Calculated properties

When CuRbTe (#187) is calculated with r2SCAN+rVV10, the electron effective mass m* is 0.16 mₑ.